## trigonal Ga4In2PSb5 (P3m1, No. 156)
HSE06 results
calculated band gap: 0.00 eV

## orthorhombic CdLu6SiZn4 (Cmmm, No. 65)
HSE06 results
calculated band gap: 0.00 eV